Calculated properties

r2SCAN+U predicts that MgCoTeO6 in P-31c has a Weiss temperature of -22 K.

r2SCAN shifted to the HSE06 gap gives NaBN₂H₆ in P2₁/c a refractive index extrapolated to infinite wavelength of 1.56, a high-frequency dielectric constant ε_∞ of 2.44, a refractive index n (λ = 589 nm) of 1.58, a double refraction at long wavelengths of 0.041, a birefringence (λ = 589 nm) of 0.041 and a ν_d of 46.

r2SCAN+U gives calcium bismuth iron oxide (CaBiFe₂O₆) in R3 a compression modulus of 142 GPa.

r²SCAN gives Y3Fe4Si4 in I-43m a N(E_F) of 0.70 per eV per atom.

r²SCAN predicts that Fe₃Zn₁₃ intermetallic in Amm2 has an avg. Bader charge (Fe) of 0.09 e and an avg. Bader charge (Zn) of -0.02 e.

r²SCAN gives Li2Au4AlSn in R-3m a R at λ = 450 nm of 74 %, a R at λ = 550 nm of 70 %, a R at λ = 633 nm of 68 % and a R at λ = 650 nm of 68 %.

r²SCAN gives strontium neptunium vanadium oxide (SrNpVO₆) in P312 a minimum vanadium–oxygen bond distance d_min of 1.93 angstrom, a minimum neptunium–oxygen bond distance d_min of 2.06 angstrom and a minimum strontium–oxygen bond distance d_min of 2.54 angstrom.

r2SCAN+U predicts that MnPt3O6 in Cmmm has a band-gap shift per unit pressure of 12.8 meV/GPa, a computed change in band gap per unit volumetric strain of -2.77 eV, a computed direct band gap deformation potential ∂E_g,dir/∂ln V of -2.77 eV, a logarithmic derivative of the magnetic moment with respect to volume of 0.09 and a bulk modulus of elasticity of 216 GPa.

HSE gives La4Ni3FeO12 in P-1 a highest Fe on-site moment magnitude within atom-centered spheres of 3.71 Bohr magnetons and a highest Ni on-site moment magnitude within atom-centered spheres of 1.35 Bohr magnetons.

r²SCAN predicts that MoCoSi in Pnma has a single-crystal elastic constant C44 of 149 GPa, a single-crystal elastic constant C55 of 133 GPa and a single-crystal elastic constant C66 of 157 GPa.

r²SCAN gives SrNpIrO6 in P-31c a splitting between the top valence band and the next same-spin band of 0.02 eV.

r2SCAN+U+rVV10 predicts that thallium manganese bromide (Tl₄MnBr₆) in P4/mnc has a largest magnetic moment from the spin density integrated over an atomic sphere of 4.53 Bohr magnetons, an average spin splitting in the highest 1 eV of occupied states of 0.009 eV, an average spin splitting in the lowest 1 eV of unoccupied states of 0.011 eV and a total energy of the lowest non-AM ordering minus that of the lowest AM ordering of 0.1 meV per magnetic atom.

r²SCAN gives lanthanum scandium indium oxide (La₂Sc₂In₂O) in I4/mmm an enthalpy of formation of -1.36 eV per atom.

r²SCAN predicts that ScAgAl in P-6m2 has a ħω_p of 4.89 eV, an rms band velocity at the Fermi level of 5.18 ×10⁵ m/s, a bulk resistivity × electron mean free path of 11.6 ×10⁻¹⁶ Ω m², a lowest free-carrier plasma energy of 4.08 eV, a largest principal value of ω_p of 6.19 eV and a resistivity × MFP along the best axis of 7.58 ×10⁻¹⁶ Ω m².

r²SCAN gives BaSrCaWO₆ in P1̄ a density-of-states mass of conduction electrons of 1.7 mₑ, an effective conduction band density of states (300 K) of 5.6e+19 cm^-3, a gap to the next-higher conduction band of 0.03 eV, a hole eff. mass of 7.6 mₑ, a m_h* (DOS) of 16 mₑ and a N_v at 300 K of 1.6e+21 cm^-3.

r²SCAN gives Ca₄Pd₃Zn intermetallic in I4/mcm an imaginary dielectric function ε_2 (interband only) at 3 eV of 6.8 and an imaginary dielectric function ε_2 (interband only) at 5 eV of 3.6.